{"formula": "ScRhZnAu", "sg": "Pmmm, #47", "xc": "PBEsol", "bulk modulus [GPa]": 151}
{"formula": "ScKF4", "sg": "P4/mmm, #123", "xc": "PBEsol", "bulk modulus [GPa]": 80}
{"formula": "HfSnO4", "sg": "Pmmm", "xc": "r2SCAN", "bulk modulus [GPa]": 221}
{"formula": "ordered Mg0.75Cd0.25S0.25Te0.75", "sg": "R3m, #160", "xc": "B3LYP", "bulk modulus [GPa]": 38}